DFT results

When CeSnBr6 in #12 is calculated with r²SCAN with spin–orbit coupling, the spin splitting ΔEVB is 0.00 meV, the k-linear spin-splitting coefficient of the valence band is 0.00 eV Å, the energy separation of the spin-split conduction bands is 0.00 meV and the spin-splitting parameter α of the conduction band is 0.00 eV Å.